First-principles data

Within HISS, a freestanding sheet of WMoSSe3 in P21/m, No. 11 (1L) is found to have a calculated minimum direct band gap of 2.195 eV and a directionally averaged hole effective mass (harmonic mean) of 0.433 m_0.
A (11-20) slab of AlB2-type BaGa2 in P6/mmm, No. 191 (4.4 Å slab) was studied in HSE, where its work function Φ equals 2.62 eV.
Within r²SCAN+SOC, a neutral Sc-on-Pt antisite (Sc_Pt) (5-fold site) in La2ScPt3Si4 in P-4m2, No. 115 (30-atom simulation cell) is found to have an electronic DOS in a window of about ±0.4 eV centered on the Fermi energy of 0.399 states/eV per atom.
Within r²SCAN, substitutional Re on the Ga site (Re_Ga) in Heusler Co2MnGa (25% Re doping) is found to have an electronic DOS in a window of about ±0.4 eV centered on the Fermi energy of 0.548 states/eV per atom, a net μ_spin per cell of 20 μ_B and a maximum site-projected spin moment of 3.328 μ_B.
Within GGA-PBEsol, substitutional Bi on the Zn site (Bi_Zn) (site 1 of 2) in Zn3Ta2O8 in C2/c, No. 15 (1-in-6 replacement) is found to have a substitutional energy of 2.98 eV.
HfTiZr2Se2Te6 in P1 was studied in HSE06+D3(BJ), where its electronic DOS in a window of about ±0.4 eV centered on the Fermi energy equals 0.169 states/eV per atom.
A neutral In vacancy (site 2 of 4) in In4Al2P5As in Cm (48-atom cell) was studied in r²SCAN+D3(BJ), where its net μ_spin per cell equals 3 μ_B and its maximum site-projected spin moment equals 0.416 μ_B.
Within r²SCAN, the (110) surface of LaScZn2 in P4/mmm (4.9 Å film) is found to have a surface formation energy of 1.08 J/m^2.
Within BEEF-vdW, a freestanding sheet of ZnPS3 in R-3, No. 148 (thickness of 2 layers) is found to have a conduction band minimum below the vacuum level of 4.39 eV.
Ti3RhZn2 in P4mm was studied in r²SCAN, where its a-axis length equals 3.142 Å and its c equals 9.244 Å.
The (110) surface of W2IrRh in P4/mmm (7.7 Å film) was studied in r²SCAN, where its surface formation energy equals 3.50 J/m^2.
HgGa2Se2 in C2/m, No. 12 was studied in TM (remark: doubtful: it includes the strain energy of another functional's geometry), where its E_form equals -0.39 eV per atom.
Within r²SCAN, RbAgO2 in C2/c, No. 15 is found to have an E_form of -0.75 eV per atom.
Within HSE, substitutional In on the Hg site (In_Hg) (site 1 of 3) in MgHg3Zn2Te6 in P3m1, No. 156 (1-in-9 replacement) (remark: doubtful: it includes the strain energy of another functional's geometry) is found to have a substitutional energy of 0.43 eV.
A neutral Ca-on-Ir antisite (Ca_Ir) in CaIr4Zn8 in I4/mmm, No. 139 (relative to the pure elements, supercell of 26 atoms) was studied in OFR2 (remark: doubtful: it includes the strain energy of another functional's geometry), where its E_f equals 1.72 eV.
Within GGA-PBEsol, a substitutional Sn dopant (Sn_Ti) (14-fold site) in Ti in P6/mmm, No. 191 (1-in-36 replacement) (remark: doubtful: the average over energy may be far from the value at the Fermi level itself, and can even change the other way) is found to have an electronic DOS in a window of about ±0.4 eV centered on the Fermi energy of 1.135 states/eV per atom.